optB88-vdW//r2SCAN+rVV10 predicts that bis(dimethylamino)dimethylsilane adsorbed on clean Ru(0001) (in-plane cell area 1.01 nm²) (remark: not checked against measurements) has an E_ads of the molecule (negative = bound) of -1.66 eV. r2SCAN+rVV10 predicts that butylphosphonic acid adsorbed on methyl-terminated amorphous SiO2 with residual OH (2.8 Si-CH3 and 1.4 OH per nm²), a model of SiOCH (in-plane cell area 1.45 nm²) (remark: not checked against measurements; one patch of a glass that a learned potential made; the slab may have a lower form) has an E_ads of the molecule (negative = bound) of -1.29 eV. r2SCAN+rVV10 gives (cyclopentadienyl)tris(dimethylamido)hafnium adsorbed on a full inhibitor layer of 3-hexyne (bound by hexyne → C6H9* + ½ H2; 3.4 per nm²) on clean W(110) (in-plane cell area 1.48 nm²) (remark: not checked against measurements) an E_ads of the molecule (negative = bound) of -0.83 eV. optB88-vdW//r2SCAN+rVV10 gives bis(cyclopentadienyl)ruthenium adsorbed on a full inhibitor layer of acetylacetone (enol) (bound by Hacac + NH2* → C5H7O2* + NH3; 3.4 per nm²), less one molecule per cell, on amorphous Si3N4 with 4.3 NH2 and 4.3 NH per nm² (1.16 nm² cell) (remark: not checked against measurements; one patch of a glass that a learned potential made; the slab has a lower form) an E_ads of the molecule (negative = bound) of -0.90 eV. r2SCAN+rVV10 gives HfCl4 adsorbed on a full inhibitor layer of 3-hexyne (bound by hexyne + H* → C6H11*; 2.7 per nm²), less one molecule per cell, on a-MoO3 with 4.1 OH/nm² (Mo native oxide model) (in-plane cell area 1.46 nm²) (remark: not checked against measurements; one patch of a glass that a learned potential made) an E_ads of the molecule (negative = bound) of -1.10 eV. optB88-vdW//r2SCAN+rVV10 predicts that RuO4 adsorbed on a full inhibitor layer of hexafluoroacetylacetone (enol) (bound by Hhfac → C5HO2F6* + ½ H2; 2.7 per nm²), less one molecule per cell, on clean Cu(111) (in-plane cell area 1.48 nm²) (remark: not checked against measurements) has an E_ads of the molecule (negative = bound) of -2.82 eV. HSE06-D3(BJ)//r2SCAN+rVV10 predicts that bis(cyclopentadienyl)dihydridomolybdenum adsorbed on a full inhibitor layer of acetic acid (bound by AcOH + OH* → C2H3O2* + H2O; 5.4 per nm²) on a-Al2O3 with an OH site density of 7.2 sites/nm² (in-plane cell area 1.11 nm²) (remark: not checked against measurements; one patch of a glass that a learned potential made; the reference layer relaxed to a lower form; the slab has a lower form) has an E_ads of the molecule (negative = bound) of -0.65 eV. optB88-vdW//r2SCAN+rVV10 predicts that MoO2Cl2 adsorbed on a full inhibitor layer of pivalic acid (bound by tBuCOOH → C5H9O2* + ½ H2; 3.9 per nm²) on pristine TiN(100) (in-plane cell area 1.78 nm²) (remark: not checked against measurements; the adsorbed precursor is ionized, so this holds only at about one per cell; the reference layer relaxed to a lower form) has an E_ads of the molecule (negative = bound) of -0.70 eV. r2SCAN+rVV10 gives PH3 adsorbed on a-HfO2 with an OH site density of 6.7 sites/nm² (in-plane cell area 1.19 nm²) (remark: not checked against measurements; one patch of a glass that a learned potential made) an E_ads of the molecule (negative = bound) of -0.59 eV. HSE06-D3(BJ)//r2SCAN+rVV10 gives dicarbonyl(methylcyclopentadienyl)(nitrosyl)molybdenum adsorbed on hydroxylated monoclinic ZrO2 (-111) surface with a bridging OH density of 4.5 nm⁻² (in-plane cell area 1.33 nm²) (remark: not checked against measurements) an E_ads of the molecule (negative = bound) of -1.22 eV. rev-vdW-DF2//r2SCAN+rVV10 gives bis(tert-butylimido)bis(dimethylamido)molybdenum adsorbed on amorphous WO3 with 4.1 × 10¹⁴ OH/cm² (model of W native oxide) (in-plane cell area 1.46 nm²) (remark: not checked against measurements; one patch of a glass that a learned potential made) an E_ads of the molecule (negative = bound) of -1.18 eV. HSE06-D3(BJ)//r2SCAN+rVV10 predicts that tricarbonyl(trimethylenemethane)ruthenium adsorbed on Si(100)-(2×1), with one H on each dimer atom (1.18 nm² cell) (remark: not checked against measurements) has an E_ads of the molecule (negative = bound) of -0.49 eV.